DFT results

Sc5SbTe4 (I4/m), (100) surface, 9.2 Å film by DFT-HSE06 → E_vac − E_F 3.1 eV
LiZrRhSn (No. 216), Co_{Rh} defect, site fraction 1/8 by SevenNet-0 (machine-learned potential) → substitution energy E_sub 0.9 eV
SrPb4Se5 (No. 71), (010) facet, t_film = 6.1 Å by HSEsol → ionization potential (IP) 4.7 eV
NbMoCr3C2 (Cm) by r²SCAN+rVV10 → D(E) averaged from about 0.4 eV below to about 0.4 eV above E_F 0.629 states/eV per atom, excess enthalpy over a mechanical mixture of C2/m Mo2Cr3C2 and C2/m Nb2Cr3C2 4.379 meV per atom
SrLa2Ag2Al7 (No. 12) by r²SCAN+SOC → D(E) averaged from about 0.4 eV below to about 0.4 eV above E_F 0.408 states/eV per atom
Ag2RhCl6 (No. 148) by HSE12s → D(E) averaged from about 0.4 eV below to about 0.4 eV above E_F 0.816 states/eV per atom
ordered PtSe0.5S1.5 (No. 164) by SCAN+rVV10 → excess enthalpy over a mechanical mixture of P-3m1 PtS2 and P-3m1 PtSe2 3.148 meV per atom
Sc3Pt2Ga3, film, in (10-10) orientation,, film thickness ~12 Å, plane indexed on the ordered lattice, Ir replacing the outermost Pt atoms by HISS → D(E) averaged from about 0.2 eV below to about 0.2 eV above E_F 0.427 states/eV per atom
BaInP (No. 62), (100) facet, t_film = 11.4 Å by r²SCAN+SOC (remark: doubtful: it includes the strain energy of another functional's geometry) → surface formation energy 0.8 J m⁻²
HfTiNbSn, film, in (110) orientation,, t ≈ 12 Å, outermost Sn atoms replaced with Al by rev-vdW-DF2 → E_vac − E_F 4.6 eV
Mg5VO6 (No. 12), (010) facet, t_film = 9.0 Å by HSEsol → maximum site-projected spin moment 2.234 μB
PtCu (No. 26) by HSE12 → D(E) averaged from about 0.4 eV below to about 0.4 eV above E_F 0.391 states/eV per atom
SiSb2Te4 (No. 166), two-dimensional structure, layer number N = 1 by DFT (LDA) → ionization potential (IP) 4.9 eV
MgCdS2 (P-4m2) by DFT-HSE06 → calculated largest energy gap near the Fermi level 3.003 eV, calculated electronic gap between occupied and empty levels 3.003 eV
famatinite-type Cu3SbSe4, Re_{Cu} defect (site 2 of 2), site fraction 1/12 by MS-PBEl → D(E) averaged from about 0.4 eV below to about 0.4 eV above E_F 0.403 states/eV per atom
LaAu2Ag2 (No. 139), (100) facet, t_film = 6.0 Å by DFT-PBEsol → D(E) averaged from about 0.2 eV below to about 0.2 eV above E_F 0.532 states/eV per atom
MoRhCo2 (No. 156), (11-20) facet, t_film = 4.0 Å by SOGGA (remark: doubtful: it includes the strain energy of another functional's geometry) → surface formation energy 2.9 J m⁻²
InGaCrAlO6 (No. 146) by DFT-PBEsol → second-order elastic constant C44 100.2 GPa, ω_max(Γ) of the simulation cell 670.1 cm^-1, maximum site-projected spin moment 2.772 μB, E_MCA (positive: easy axis, negative: easy plane) 0.004 meV per atom, K_MCA (> 0 for an easy axis) 0.070 MJ/m³, atomic orbital magnetic moment (most magnetic element) -0.034 μB
Zr6CI12 (No. 148), Br_{I} defect (3-fold site), site fraction 1/24 by DFT-PBEsol → substitution energy E_sub -0.4 eV
Mg4TiPt5 (No. 123) by DFT-HSE06 → D(E) averaged from about 0.2 eV below to about 0.2 eV above E_F 0.344 states/eV per atom
Zr6FeCo5 (No. 65), (010) facet, t_film = 20.0 Å by r²SCAN+rVV10 → calculated energy band gap 0.0 eV
Cu3Sn2Bi (No. 194), Sb_{Sn} defect, site fraction 1/12 by DFT-r2SCAN → unit-cell edge length a 4.226 Å, cell parameter along the c axis 15.22 Å, average distance from the dopant site to its 6 nearest neighbors 2.722 Å, relative variation of the volume per atom 0.256 %
Pd2ZnIn (No. 123) by DFT-r2SCAN → unit-cell edge length a 3.067 Å, cell parameter along the c axis 6.669 Å
AuCu2Zn (Pmmm), (110) surface, 8.7 Å film by DFT-PBEsol → surface formation energy 1.2 J m⁻²